KMnTiSe3 [P-1, no. 2] / r2SCAN / density of states effective mass for electrons 2.3 mₑ / NC (300 K) 9e+19 per cm³ / energy distance to the next-lowest conduction band with the same spin orientation 0.15 eV / energy of the opposite-spin conduction band minimum above the CBM 0.05 eV / mh 5.4 mₑ / hole density-of-states effective mass 5.8 mₑ
Au2MnSn [P4/mmm, no. 123] / r2SCAN / ωp 6.09 eV / r.m.s. Fermi speed 9.59 ×10⁵ m/s / ρλ 13.5 ×10⁻¹⁶ Ω m² / ħω_p,min 5.54 eV / highest plasma frequency ωp in any direction 6.35 eV / resistivity × MFP along the best axis 12.6 ×10⁻¹⁶ Ω m²
Y4PtGa12 [Im-3m] / r2SCAN / DOS at the Fermi level 0.19 per eV per atom
Mn2Fe3Ga3 [Pmmm, no. 47] / r2SCAN (remark: metallic, and in good metals electrons carry most of the heat) / Wiedemann–Franz estimate of the electron thermal conductivity in PBEsol at 300 K 22 W/(m K) / bulk/shear modulus ratio 2.00 / longitudinal elastic wave velocity (vl) 4.93 km/s / S-wave velocity VS 2.70 km/s / average sound velocity 3.01 km/s / Debye temperature (ΘD) 382 K / theoretical minimum κL 1.0 W/(m K)